{"compound": "Mg6Sn2Ge (magnesium tin germanide)", "space_group": "P-3m1", "method": "r2SCAN", "shear modulus [GPa]": 39, "Young's modulus [GPa]": 93}
{"compound": "Zn3Ta2O8 (zinc tantalum oxide)", "space_group": "C2/c", "method": "r2SCAN", "shear modulus [GPa]": 46, "Young's modulus [GPa]": 123}
{"compound": "CuPdSbS3", "space_group": "P2_12_12_1", "method": "r2SCAN", "shear modulus [GPa]": 24, "Young's modulus [GPa]": 62}
{"compound": "ScZrCoSi2 (scandium zirconium cobalt silicide)", "space_group": "C2/m", "method": "r2SCAN", "shear modulus [GPa]": 98, "Young's modulus [GPa]": 239}
{"compound": "In3Se (indium selenide)", "space_group": "R-3m", "method": "r²SCAN+rVV10", "shear modulus [GPa]": 20, "Young's modulus [GPa]": 51}
{"compound": "Mn3Rh13 intermetallic", "space_group": "Im-3m", "method": "r2SCAN", "shear modulus [GPa]": 123, "Young's modulus [GPa]": 314}
{"compound": "Ce2FeRu3 intermetallic", "space_group": "R-3m", "method": "r2SCAN", "shear modulus [GPa]": 34, "Young's modulus [GPa]": 94}
{"compound": "sulvanite-type copper tantalum selenide", "method": "r2SCAN", "shear modulus [GPa]": 24, "Young's modulus [GPa]": 60}
{"compound": "GeSi2Se6", "space_group": "C2/c", "method": "r²SCAN+rVV10", "shear modulus [GPa]": 18, "Young's modulus [GPa]": 43}
{"compound": "ZrTi2C", "space_group": "Cmmm", "method": "r2SCAN", "shear modulus [GPa]": 73, "Young's modulus [GPa]": 185}
{"compound": "Cs2AgNbTe4", "space_group": "Fddd", "method": "r²SCAN+rVV10", "shear modulus [GPa]": 5, "Young's modulus [GPa]": 14}
{"compound": "K2PdO2 (potassium palladium oxide)", "space_group": "Immm", "method": "r2SCAN", "shear modulus [GPa]": 21, "Young's modulus [GPa]": 56}
{"compound": "Sb4Te3Se3", "space_group": "R3m", "method": "r²SCAN+D4", "shear modulus [GPa]": 19, "Young's modulus [GPa]": 47}
{"compound": "MnPt7Ge2 (manganese platinum germanide)", "space_group": "I4/mmm", "method": "r2SCAN", "shear modulus [GPa]": 63, "Young's modulus [GPa]": 171}
{"compound": "In3O4 (indium oxide)", "space_group": "Fd-3m", "method": "r2SCAN", "shear modulus [GPa]": 36, "Young's modulus [GPa]": 100}
{"compound": "Pt3Au2 intermetallic", "space_group": "R-3m", "method": "r2SCAN", "shear modulus [GPa]": 42, "Young's modulus [GPa]": 120}